| crystal | case | theory | remark | binding energy of occupied level 13 counted down from the HOMO, degenerate levels counted once [eV] |
|---|---|---|---|---|
| gaseous TaF4(OH) | name: tetrafluoro(hydroxo)tantalum | G0W0@ωB97X-D3(BJ)//ωB97X-D3(BJ) | not checked against measurements | 37.0 |
| gaseous CuFCl | name: chlorofluorocopper | G0W0@ωB97X-D3(BJ)//ωB97X-D3(BJ) | not checked against measurements | 35.5 |